Computed values

- L12 CoPt3, substitutional Au on the Pt site (Au(Pt)), 1/24 substitution: r2SCAN near-Fermi-level density of states (DOS, window half-width ≈ 0.4 eV) 0.776 states/eV per atom, electron spin polarization in an energy window around E_F -18.62 %, maximum local spin moment 2.278 μ_B